Calculated properties

| Compound | Method | Remark | Result |
|---|---|---|---|
| rhombohedral CaCN2(01-12)/tetragonal CuInSe2(103) interface | r²SCAN+rVV10 | - | work of separation 0.56 J/m²; shortest distance across 2.34 Å; interface dipole -2.20 eV |
| PdCu3 on a GaN(10-10) substrate | r²SCAN with HSE06 band edges | this method failed its lab check | electron barrier 1.55 eV; hole barrier 1.60 eV |
| Pm-3m TiTc(100) on I-4 ZnIn2Te4(100) | r²SCAN+rVV10 with HSE06 band edges | this method failed a lab check: a barrier's change between two metals on one substrate | electron barrier 1.33 eV; hole barrier 0.12 eV |
| HfSi on ZnTe(001) | r²SCAN with HSE06 band edges | this method failed a lab check: a barrier's change between two contacts on one III–V crystal; this method failed a lab check: a barrier's change between two nitrides or other such compounds on Si or Ge | electron barrier 1.23 eV; hole barrier 0.73 eV |
| orthorhombic CaAg(010)/orthorhombic BaSi2O5(100) interface | r²SCAN+rVV10 | - | shortest distance across 2.43 Å; interface dipole 2.94 eV |
| F-43m YNiSb(100) on P4/nmm LaSF(001) | r²SCAN+rVV10 | - | work of separation 1.22 J/m²; shortest distance across 2.33 Å; interface dipole -0.65 eV |
| orthorhombic VB(010)/rhombohedral SrNiF6(11-20) interface | r²SCAN+rVV10 with HSE06 band edges | this method failed a lab check: a barrier's change between two metals on one substrate | electron barrier 0.49 eV; hole barrier 3.35 eV |
| YGa2 on a SiGe(110) substrate | r2SCAN | - | interface energy 0.51 J/m² |
| orthorhombic Sr3As4(010)/monoclinic V2O5(001) heterointerface | r²SCAN+rVV10 with HSE06 band edges | - | valence offset (film less substrate) 2.04 eV; conduction offset (film less substrate) 0.34 eV |
| orthorhombic YCuS2(101)/orthorhombic RbO(011) heterointerface | r²SCAN+rVV10 with HSE06 band edges | - | valence offset (film less substrate) -1.53 eV; conduction offset (film less substrate) -2.38 eV |
| fcc Ag(100)/4H SiC(10-10) interface | r²SCAN+rVV10 with HSE06 band edges | this method failed a lab check: a barrier's change between two metals on one substrate | electron barrier 1.91 eV; hole barrier 1.23 eV |
| trigonal Te(10-10)/orthorhombic CuSbS2(100) heterointerface | r²SCAN+rVV10 with HSE06 band edges | - | valence offset (film less substrate) 0.54 eV; conduction offset (film less substrate) -0.68 eV |
| GaN/In0.1875Al0.3125Ga0.5N on GaN(0001) | HSE06 + SOC | this method failed a lab check: barrier for holes | hole barrier from the first layer into the second -0.015 eV |
| amorphous SiO2/largely crystalline HfO2 with a mixed oxide layer of 75% V and 25% Sc | r2SCAN | a learned potential made the glass | threshold shift -0.127 V; added thickness 3.277 Å; energy per cation from its crystalline oxide -0.112 eV |
| KBr(001) (rock salt structure) with a Cu(111) overlayer | r²SCAN+rVV10 with HSE06 band edges | - | electron barrier 2.36 eV |
| cubic YSb(100)/half-Heusler LiZnN(100) interface | r²SCAN+rVV10 | - | shortest distance across 2.15 Å; interface dipole 0.24 eV |